We ran DFT (r2SCAN) on a neutral Y-on-In antisite (site 1 of 3) in orthorhombic YSc₂In₃N₆ (Pmm2) (24-atom simulation cell) and found that its average nearest-neighbor outward relaxation at the defect site is 0.021 angstrom and its max. displacement of host atoms is 0.049 angstrom.

When a neutral Bi-on-Ti antisite (14-fold site) in monoclinic Ti₃Bi (C2) (32-atom simulation cell) is calculated with DFT (r2SCAN), the average nearest-neighbor outward relaxation at the defect site is 0.077 angstrom and the max. displacement of host atoms is 0.398 angstrom.

We ran DFT-PBEsol on a neutral Fe-on-Al antisite (14-fold site) in Fe5Al4Si (P4/mmm) (40-atom cell) and found that its average nearest-neighbor outward relaxation at the defect site is -0.029 angstrom and its max. displacement of host atoms is 0.056 angstrom.

We ran DFT (r2SCAN) on a neutral Ir vacancy (site 3 of 4) in monoclinic Sr₃YIr₈ (Cm) (36-atom simulation cell) and found that its average nearest-neighbor outward relaxation at the defect site is 0.072 angstrom and its max. displacement of host atoms is 0.182 angstrom.

When a neutral Pd vacancy in tetragonal Ti₄Pd₄Zn (I4/mmm) (27-atom simulation cell) is calculated with DFT (r2SCAN), the average nearest-neighbor outward relaxation at the defect site is -0.041 angstrom and the max. displacement of host atoms is 0.325 angstrom.

When a neutral Se-on-Rh antisite in rhombohedral LaRh₆Se₈ (R3̄) (30-atom simulation cell) is calculated with DFT (r2SCAN), the average nearest-neighbor outward relaxation at the defect site is 0.196 angstrom and the max. displacement of host atoms is 0.568 angstrom.

We ran DFT (r2SCAN) on a neutral Ta vacancy (next to 1 C and 2 N) in monoclinic Ta₄CN (C2/m) (36-atom simulation cell) and found that its average nearest-neighbor outward relaxation at the defect site is 0.057 angstrom and its max. displacement of host atoms is 0.073 angstrom.

We ran DFT (r2SCAN) on a neutral Ge vacancy (site 2 of 7) in monoclinic ordered Ge₀.₈₇₅Si₀.₁₂₅ (Pm) (32-atom simulation cell) and found that its average nearest-neighbor outward relaxation at the defect site is -0.283 angstrom and its max. displacement of host atoms is 0.435 angstrom.